Crystal	Symmetry	Method	Remark	Result
Br2INa	P6_3/mmc, #194	DFT (LDA)	-	mh* (harmonic average over directions) 1.881 m₀
NaAgTa2N4	I-4	DFT-r2SCAN	-	mh* (harmonic average over directions) 1.117 m₀
Mg2SSe4TeZn4	Cm, #8	vdW-DF2	-	mh* (harmonic average over directions) 0.358 m₀
Cd6MgS6Se2Zn	Fmm2, #42	GLLB-SC	-	mh* (harmonic average over directions) 0.436 m₀
Pb2S2SnTe	P-3m1, #164	DFT-r2SCAN	doubtful	mh* (harmonic average over directions) 0.107 m₀
Mg6SSe2Te3	P31m, #157	DFT-r2SCAN	doubtful	mh* (harmonic average over directions) 0.521 m₀
Cd3Zn3Te4Se2	Cm	DFT-PBEsol	-	mh* (harmonic average over directions) 0.142 m₀
BaF8Ra3	Pm-3m, #221	DFT-PBEsol	-	mh* (harmonic average over directions) 3.108 m₀; G_VRH 23.40 GPa; aggregate Young's modulus Y (VRH) 61.84 GPa; Γ-point frequency of the computational cell's topmost phonon branch 307.2 cm⁻¹; energy relative to the composition-weighted average of RaF2 and BaF2 in their Fm-3m forms 2.252 meV/atom; Poisson's ratio from the Hill-averaged bulk and shear moduli 0.321